DFT results

| formula | space group | system | method | remark | formation energy [eV] |
|---|---|---|---|---|---|
| BaPPt | P213, #198 | neutral Pt antisite on the P site (PtP), 24-atom cell, chemical potentials of the pure elements | PBE | - | 1.29 |
| Ba2O6SnTi | Fm-3m, #225 | neutral vacant Ba site (VBa), 30-atom cell, chemical potentials of the pure elements | MACE-MPA-0 (machine-learned potential) | - | 8.00 |
| HgS6Te2Zn7 | P3m1, #156 | neutral vacant Zn site (VZn) (site 1 of 7), 48-atom cell, chemical potentials of the pure elements | PBEsol | - | 1.91 |
| AlN4Sc2Y | P2, #3 | neutral Al antisite on the Y site (AlY) (site 2 of 2), 32-atom cell, chemical potentials of the pure elements | r2SCAN | doubtful: it includes the strain energy of another functional's geometry | 1.95 |